Computed values

formula; system; theory; remark; threshold recoil energy [eV]; ratio of the threshold recoil energy to the frozen-atom removal energy
initially clean asymmetric-dimer Si(100)-p(2×2) with HF added to a coverage of 6.8 × 10¹⁴ cm⁻²; recoil ejection of SiF3 from the surface, kick along the outward normal to the group SiF3 as a whole, which has 1 Si-Si bond to the surface and whose Si lies 1.17 Å below the highest atom, 1.18 nm² cell at 0 K; r²SCAN molecular dynamics; "this method missed its lab check on differences between elements' cohesive energies; the threshold for a recoil of one of its atoms alone could be quite different"; 4.66; 1.50